Computed values

[r2SCAN with HSE06 band edges] R-Nb2O5, Ti on the Nb site (remark: further charges may be stable): zero phonon line (electron capture at charge 0) = 2.75 eV, relaxation energy (electron capture at charge 0) = 1.36 eV, mean phonon energy (electron capture at charge 0) = 62 meV, lower bound on the Huang Rhys factor (electron capture at charge 0) = 22.0, classical barrier to nonradiative capture (electron capture at charge 0) = 0.35 eV, emission peak if radiative (electron capture at charge 0) = 1.39 eV
[DD-RSH-CAM] stannite Cu2CdSnS4 (I-42m), N on S's site: zero phonon line (hole capture at charge -1) = 1.30 eV, relaxation energy (hole capture at charge -1) = 0.28 eV, mean phonon energy (hole capture at charge -1) = 44 meV, emission peak if radiative (hole capture at charge -1) = 1.02 eV, emission width at 300 K (hole capture at charge -1) = 0.31 eV
[r2SCAN with HSE06 band edges] Hg2P2O7·2H2O (P-1, #2), vacant H site, Wyckoff position 2i (0.42, 0.96, 0.25): zero phonon line (electron capture at charge 0) = 2.02 eV, relaxation energy (electron capture at charge 0) = 1.41 eV, mean phonon energy (electron capture at charge 0) = 75 meV, classical barrier to nonradiative capture (electron capture at charge 0) = 0.07 eV
[r2SCAN with HSE06 band edges] LaSb3O9 (Cmcm, #63), vacant La site: zero phonon line (electron capture at charge -2) = 1.99 eV, relaxation energy (electron capture at charge -2) = 1.19 eV, mean phonon energy (electron capture at charge -2) = 65 meV, lower bound on the Huang Rhys factor (electron capture at charge -2) = 18.2, classical barrier to nonradiative capture (electron capture at charge -2) = 0.13 eV, emission peak if radiative (electron capture at charge -2) = 0.80 eV
[r2SCAN with HSE06 band edges] kyanite (Al2SiO5), vanadium on the Al site, Wyckoff position 2i (0.45, 0.7, 0.7): zero phonon line (electron capture at charge +1) = 4.97 eV, relaxation energy (electron capture at charge +1) = 1.09 eV, mean phonon energy (electron capture at charge +1) = 97 meV, lower bound on the Huang Rhys factor (electron capture at charge +1) = 11.3, classical barrier to nonradiative capture (electron capture at charge +1) = 3.44 eV, emission peak if radiative (electron capture at charge +1) = 3.88 eV
[r2SCAN with HSE06 band edges] ScNbO4 (Pnc2, #30), Nb on the Sc site: zero phonon line (hole capture at charge +1) = 3.88 eV, relaxation energy (hole capture at charge +1) = 0.60 eV, mean phonon energy (hole capture at charge +1) = 86 meV, lower bound on the Huang Rhys factor (hole capture at charge +1) = 7.0, classical barrier to nonradiative capture (hole capture at charge +1) = 4.48 eV, emission peak if radiative (hole capture at charge +1) = 3.28 eV
[r2SCAN with HSE06 band edges] wollastonite-2M (CaSiO3), O self-interstitial: zero phonon line (hole capture at charge -2) = 3.53 eV
[r2SCAN with HSE06 band edges] BaTaF7 (Pa-3, #205), W on the Ta site: zero phonon line (hole capture at charge 0) = 5.13 eV, relaxation energy (hole capture at charge 0) = 1.33 eV, mean phonon energy (hole capture at charge 0) = 65 meV, lower bound on the Huang Rhys factor (hole capture at charge 0) = 20.5, classical barrier to nonradiative capture (hole capture at charge 0) = 2.70 eV, emission peak if radiative (hole capture at charge 0) = 3.80 eV
[r2SCAN with HSE06 band edges] chalcopyrite GaAlAs2, Al self-interstitial (remark: further charges may be stable): zero phonon line (electron capture at charge +3) = 1.51 eV, relaxation energy (electron capture at charge +3) = 0.07 eV, emission peak if radiative (electron capture at charge +3) = 1.44 eV, emission width at 300 K (electron capture at charge +3) = 0.14 eV
[r2SCAN with HSE06 band edges] beta-Si3N4 (P63/m), Er on Si's site: zero phonon line (electron capture at charge 0) = 5.09 eV, relaxation energy (electron capture at charge 0) = 2.15 eV, emission peak if radiative (electron capture at charge 0) = 2.94 eV, emission width at 300 K (electron capture at charge 0) = 0.94 eV
[HSE06] 2H-MoS2, B on the Mo site (remark: further charges may be stable): zero phonon line (electron capture at charge 0) = 1.03 eV, relaxation energy (electron capture at charge 0) = 0.05 eV, emission peak if radiative (electron capture at charge 0) = 0.97 eV, emission width at 300 K (electron capture at charge 0) = 0.12 eV
[r2SCAN with HSE06 band edges] DyNbO4 (I41/a), interstitial Nb: zero phonon line (hole capture at charge +3) = 2.88 eV, relaxation energy (hole capture at charge +3) = 1.52 eV, emission peak if radiative (hole capture at charge +3) = 1.36 eV, emission width at 300 K (hole capture at charge +3) = 0.81 eV